Simulation summary

Within Boltzmann equation in PET-OMAD, on a structure that the potential relaxed and DFT didn't, Cd6InSb4I3 (#146) (temperature: 300) is found to have a mean phonon thermal conductivity κ_ph at 300 K from the Peierls-Boltzmann equation with a learned interatomic potential of 0.76 W/(m·K), a BTE-calculated κ_latt in the direction of easiest heat flow at 300 K (ML interatomic potential) of 0.77 W/(m·K), a κ_L along the lowest-κ direction at 300 K (MLIP, BTE) of 0.73 W/(m·K), a ratio of κ_L along the most conductive direction to that along the least conductive at 300 K (Boltzmann transport, ML interatomic potential) of 1.06, an orientation-averaged phonon thermal conductivity at 300 K excluding phonon-isotope scattering (BTE with MLIP force constants) of 0.76 W/(m·K) and an average phonon linewidth-to-frequency ratio at 300 K from the Boltzmann transport equation with a machine-learned interatomic potential of 7.01 %.
Within r2SCAN, Ni3Be2Si2 (#166) is found to have a density of 5.68 g/cm^3, a formation energy ΔE_cp relative to the most competing phases of 14 meV/atom, a cohesive energy E_c of 4.87 eV per atom and a Fermi-level density of states of 0.28 per eV per atom.
W2IrB6(3 1 0) surface (#63) was studied in r2SCAN, where its work function equals 4.74 eV.
AcAs (Fm-3m) (temperature: 900, bands: hse06, carriers: electrons, doping: 19) was studied in r2SCAN's bands fitted to HSE06's (with spin-orbit coupling), where its HSE06+SOC band gap of the bands used equals 0.28 eV.
Zr2OsPtSb2(1 0 0) surface (#11) was studied in r2SCAN, where its E_surf equals 1.09 J m-2.
Within r2SCAN+rVV10, TiNb5 (P-3m1) is found to have a net magnetic moment μ of 0.15 Bohr magnetons per atom.
KLiSi2 (I41/acd) was studied in r2SCAN, where its shear modulus equals 10 GPa and its Young's modulus equals 24 GPa.
Within r2SCAN+U, SrTa2V2O11 (#9) is found to have a ΔH_f of -2.94 eV per atom.
Within r2SCAN, Y6Al2CH (#225) is found to have a net magnetic moment μ of 0.00 Bohr magnetons per atom.
D022 TaPt3 (#139) was studied in r2SCAN, where its ΔH_f equals -0.76 eV per atom.
Within r2SCAN+U, BeCr2O4 (#227) (temperature: 300) (remark: without scattering by spins) is found to have a phonon thermal conductivity κ_ph in the direction where it is highest, from the Boltzmann equation with r2SCAN+U at 300 K of 50.09 W/(m·K), a r2SCAN+U BTE mean phonon thermal conductivity at 300 K neglecting phonon-isotope scattering of 51.34 W/(m·K), an a-axis lattice thermal conductivity κ_lat at 300 K (r2SCAN+U, phonon BTE) of 50.09 W/(m·K), a b-axis κ_L at 300 K from the phonon BTE with r2SCAN+U of 50.09 W/(m·K) and a phonon thermal conductivity in the c direction at 300 K from the BTE with r2SCAN+U force constants of 50.09 W/(m·K).
Ge5P6 (#12) was studied in HSE06, where its V/N equals 24.0 Å³ per atom.
Within HSE06, AlSi4C4N (#31) is found to have a smallest vertical energy difference, up to 5 eV, between the electron band and the next band near the conduction band edge in HSE06 of 0.00 eV.
NaLiBe2As2 (P4/nmm) was studied in r2SCAN, where its V/N equals 15.8 Å³ per atom.
Within r2SCAN, LiGeS (#164) is found to have a density of 3.06 g/cm^3, a formation energy ΔE_cp relative to the most competing phases of 57 meV/atom and a cohesive energy E_c of 3.66 eV per atom.
Within r2SCAN, Ca2InO(OH)3 (#156) is found to have a net magnetic moment μ of 0.00 Bohr magnetons per atom.
Tb3YN2 (P63/mmc) was studied in r2SCAN (remark: 4f moments left out), where its site magnetic moment (max.) equals 0.32 μB, its magnetic polarization J equals 0.00 T, its Fermi-level spin polarization magnitude equals 0.00 % and its magnetic energy difference ΔE = E_other − E_FM (lowest-energy other order) equals -8 meV per magnetic atom.
Sr3Sc2Si3O12 (#230) was studied in r2SCAN, where its shear modulus equals 79 GPa and its Young's modulus equals 200 GPa.
Within Boltzmann equation in r2SCAN+rVV10, Na3V5O14 (#2) (temperature: 300) is found to have a mean phonon thermal conductivity κ_ph at 300 K calculated using r2SCAN with van der Waals corrections of 1.03 W/(m·K), a smallest principal value of the lattice thermal conductivity tensor at 300 K from the Boltzmann transport equation with r²SCAN of 0.92 W/(m·K), a κ_ph anisotropy ratio (max/min, 300 K, r2SCAN-BTE) of 1.21, a mean relative spectral width of the phonon modes at 300 K from Boltzmann transport theory at the r²SCAN level of 5.02 % and a proportion of κ_L due to wave-like phonon tunnelling at 300 K (Boltzmann equation, r2SCAN) of 38.72 %.
NiSnO3 (#148) was studied in r2SCAN+rVV10, where its density equals 6.81 g/cm^3, its formation energy ΔE_cp relative to the most competing phases equals 64 meV/atom and its cohesive energy E_c equals 4.98 eV per atom.
TiNiP (Pnma) was studied in phonons alone in r2SCAN, at 300 K, where its electron mean free path λ at 300 K (r2SCAN) equals 2.6 nm.
Fe6O7 (P21/c) was studied in r2SCAN+U, where its net magnetic moment μ equals 0.00 Bohr magnetons per atom.
Within r2SCAN+U with independent particles and r2SCAN+U's gap, at long wavelengths, Ti2O3 (#60) is found to have an IPA birefringence Δn(0) in the static limit of 0.110 and a static refractive index in the independent-particle approximation of 2.53.
beta′-TaRu was studied in r2SCAN, from the Fermi surface, where its ⟨ω_p⟩ equals 6.92 eV.
Pd5CuHg3 (#107) (pair: Cu Pd) was studied in PET-MAD, in a cluster expansion on structures that the potential relaxed and DFT didn't (remark: or higher), where its complete disordering temperature (MLIP-based cluster expansion) equals 4000 K.
Within r2SCAN, Rb2O2(0 1 0) surface (#71) is found to have an E_surf of 0.32 J m-2.
Zr3SeS5 (Pnma) was studied in DD-RSH-CAM with spin-orbit coupling, where its computed E_g equals 1.64 eV.
SrPb4Se5 (#87) was studied in r2SCAN+rVV10, where its density equals 7.43 g/cm^3, its formation energy ΔE_cp relative to the most competing phases equals 5 meV/atom and its cohesive energy E_c equals 3.80 eV per atom.
The (01-15) surface of Hf2TiNbN4 (R-3m) was studied in r2SCAN, where its E_surf equals 1.89 J m-2.
Within r2SCAN, V5W5Si6 (#8) is found to have a net magnetic moment μ of 0.00 Bohr magnetons per atom.
Within an independent-particle absorption spectrum (r2SCAN, shifted to HSE06's gap), LaPSe4 (#142) is found to have a computed offset of the absorption edge above E_g of 0.02 eV.
Ca9La6Mg4Ag20Au6Te15 (P4/mmm) was studied in PBEsol, where its ΔH_f equals -0.86 eV per atom.